Calculated properties

According to PET-MAD-S 1.6 (machine-learned potential), the neutral selenium vacancy (site 3 of 5) in ordered Hg0.8Zn0.2Se in Cm, no. 8 (30-atom cell, from the pure elements) has a defect formation enthalpy ΔHf of 1.63 eV.
According to r2SCAN, neutral interstitial oxygen in WC-type NNb in P-6m2, no. 187 (under -0.5% of biaxial strain in the (0001) plane, 36-atom cell, Nb-rich) has a defect formation enthalpy ΔHf of 0.36 eV.
According to vdW-DF, a neutral Cu vacancy (12-fold site) in Cu2Cd5 in P63/mmc (28-atom cell, Cd-rich) (remark: doubtful: it includes the strain energy of another functional's geometry) has a defect formation enthalpy ΔHf of 0.34 eV.
At the PBEsol level, a neutral Te-on-Cd antisite in Cd4TeSe3 in P-43m (32-atom cell, from the pure elements) shows a defect formation enthalpy ΔHf of 2.51 eV.